Calculated properties

Formula  Case  Theory  Remark  Quadrupole coupling C_Q of ¹⁷O [MHz]
amorphous InGaZnO4 (cooled at 270 K/ps)  O atom (bonded to 2 In and 1 Ga at 1.82 to 2.18 Å), defect-free, quenched sample 1  HSE06 on r2SCAN geometries  such values missed their lab check; a learned potential made the glass  6.15